At the r2SCAN+rVV10 level, Ge2As2Te5 [P-3m1] shows a mass per unit volume of 6.31 g cm⁻³ and an atomisation energy per atom of 2.98 eV/atom. Experiment gives it a density of 6.3 g/cm³ (trigonal, X-ray density).
At the r²SCAN level, Ca2NiO6Ti [#12] shows a mass per unit volume of 4.48 g cm⁻³, a signed distance to the hull of all other phases (positive above) of 42 meV atom⁻¹ and an atomisation energy per atom of 5.70 eV/atom.
At the r2SCAN+D4 level, CuLiSe4W [#23] shows a mass per unit volume of 5.26 g cm⁻³ and a signed distance to the hull of all other phases (positive above) of 59 meV atom⁻¹.
According to r2SCAN+rVV10, Hg2KMgP [#129] has a mass per unit volume of 6.71 g cm⁻³, a signed distance to the hull of all other phases (positive above) of 49 meV atom⁻¹, an atomisation energy per atom of 2.00 eV/atom and a DOS at the Fermi level of 0.24 per eV per atom.
At the r²SCAN level, ScSn6Y [#225] shows a mass per unit volume of 6.98 g cm⁻³, a signed distance to the hull of all other phases (positive above) of 121 meV atom⁻¹, an atomisation energy per atom of 3.76 eV/atom and a DOS at the Fermi level of 0.71 per eV per atom.
According to r²SCAN, La3NSn [#221] has a mass per unit volume of 6.83 g cm⁻³, an atomisation energy per atom of 5.11 eV/atom and a DOS at the Fermi level of 0.63 per eV per atom.
At the r²SCAN level, AgAlAs2Cs2 [#72] shows a mass per unit volume of 5.14 g cm⁻³, a signed distance to the hull of all other phases (positive above) of 40 meV atom⁻¹ and an atomisation energy per atom of 2.82 eV/atom.
At the r²SCAN level, As4S4Se [#15] shows a mass per unit volume of 3.32 g cm⁻³, a signed distance to the hull of all other phases (positive above) of 33 meV atom⁻¹ and an atomisation energy per atom of 3.00 eV/atom.
At the r2SCAN+rVV10 level, BeF4KLi [#15] shows a mass per unit volume of 2.02 g cm⁻³ and an atomisation energy per atom of 4.68 eV/atom.
At the GGA-PBEsol level, CsCuSe [Cmcm] shows a mass per unit volume of 4.33 g cm⁻³.
At the r²SCAN level, C2Na2O6Sr [#148] shows a mass per unit volume of 2.98 g cm⁻³, a signed distance to the hull of all other phases (positive above) of 37 meV atom⁻¹ and an atomisation energy per atom of 5.40 eV/atom.
At the r²SCAN level, HgSnBiSb [P-3m1] shows a mass per unit volume of 7.70 g cm⁻³, a signed distance to the hull of all other phases (positive above) of 63 meV atom⁻¹, an atomisation energy per atom of 2.08 eV/atom and a DOS at the Fermi level of 0.20 per eV per atom.
According to r²SCAN, AuBiIn [#216] has a mass per unit volume of 10.82 g cm⁻³, a signed distance to the hull of all other phases (positive above) of 117 meV atom⁻¹, an atomisation energy per atom of 2.77 eV/atom and a DOS at the Fermi level of 0.58 per eV per atom.
According to GGA-PBE, InSc3 [#225] has a mass per unit volume of 4.45 g cm⁻³, a signed distance to the hull of all other phases (positive above) of 128 meV atom⁻¹, an atomisation energy per atom of 3.84 eV/atom and a DOS at the Fermi level of 1.60 per eV per atom. Measurements on InSc3 (hexagonal, P63/mmc) find a density of 4.38 g/cm³.
According to r²SCAN, BaCa2H14Ti2 [#139] has a mass per unit volume of 2.96 g cm⁻³, a signed distance to the hull of all other phases (positive above) of -93 meV atom⁻¹ and an atomisation energy per atom of 3.12 eV/atom.
According to r²SCAN, AsCaPd [#187] has a mass per unit volume of 5.78 g cm⁻³, a signed distance to the hull of all other phases (positive above) of -36 meV atom⁻¹, an atomisation energy per atom of 4.08 eV/atom and a DOS at the Fermi level of 0.42 per eV per atom.
According to r²SCAN, Pd5Ti [#65] has a mass per unit volume of 10.81 g cm⁻³, a signed distance to the hull of all other phases (positive above) of -14 meV atom⁻¹, an atomisation energy per atom of 4.69 eV/atom and a DOS at the Fermi level of 0.47 per eV per atom.
According to r²SCAN, B2CaS4 [#161] has a mass per unit volume of 2.18 g cm⁻³, a signed distance to the hull of all other phases (positive above) of 43 meV atom⁻¹ and an atomisation energy per atom of 4.77 eV/atom.
According to r2SCAN+U, CoCrF6 [#2] has a mass per unit volume of 4.03 g cm⁻³ and a signed distance to the hull of all other phases (positive above) of -1 meV atom⁻¹.
At the r2SCAN+rVV10 level, Cl7Ge2Li3 [#2] shows a mass per unit volume of 2.60 g cm⁻³, a signed distance to the hull of all other phases (positive above) of 51 meV atom⁻¹ and an atomisation energy per atom of 3.34 eV/atom.
At the r²SCAN level, CaF4OTi [#14] shows a mass per unit volume of 3.02 g cm⁻³ and an atomisation energy per atom of 5.72 eV/atom.
At the r²SCAN level, Ge4K2O7 [#166] shows a mass per unit volume of 3.59 g cm⁻³, a signed distance to the hull of all other phases (positive above) of 41 meV atom⁻¹ and an atomisation energy per atom of 4.61 eV/atom.
According to r²SCAN, LaNaO6Zr2 [#26] has a mass per unit volume of 5.45 g cm⁻³, a signed distance to the hull of all other phases (positive above) of -3 meV atom⁻¹ and an atomisation energy per atom of 6.84 eV/atom.
According to r2SCAN+D4, Br9PTe [#46] has a mass per unit volume of 3.89 g cm⁻³ and a signed distance to the hull of all other phases (positive above) of -4 meV atom⁻¹.
At the r²SCAN level, AuIn2Zr [#123] shows a mass per unit volume of 10.45 g cm⁻³, a signed distance to the hull of all other phases (positive above) of 36 meV atom⁻¹, an atomisation energy per atom of 3.92 eV/atom and a DOS at the Fermi level of 0.39 per eV per atom.
According to GGA-PBEsol, La4O15SrTi4 [#165] has a mass per unit volume of 6.20 g cm⁻³.
At the r2SCAN+D4 level, NbOBr2 [C2] shows a mass per unit volume of 4.79 g cm⁻³ and a signed distance to the hull of all other phases (positive above) of -43 meV atom⁻¹.
At the GGA-PBEsol level, AlLiTi2Zn2 [#123] shows a mass per unit volume of 4.88 g cm⁻³ and a DOS at the Fermi level of 0.62 per eV per atom.
According to r2SCAN+rVV10, Cs2AuF [Pmmm] has a mass per unit volume of 6.16 g cm⁻³, a signed distance to the hull of all other phases (positive above) of 20 meV atom⁻¹ and an atomisation energy per atom of 3.16 eV/atom.
According to r²SCAN, O4SiZn2 phase II has a mass per unit volume of 4.67 g cm⁻³, a signed distance to the hull of all other phases (positive above) of 15 meV atom⁻¹ and an atomisation energy per atom of 4.96 eV/atom. In experiments on O4SiZn2 (willemite, R-3), the density is 4 g/cm³ (specific gravity of mineral).
According to r2SCAN+D4, BrHg [#139] has a mass per unit volume of 7.59 g cm⁻³ and a signed distance to the hull of all other phases (positive above) of -65 meV atom⁻¹. As measured, it has a density of 7.51 g/cm³.
According to GGA-PBEsol, SrSb2Te [P4/mmm] has a mass per unit volume of 6.65 g cm⁻³ and a DOS at the Fermi level of 0.58 per eV per atom.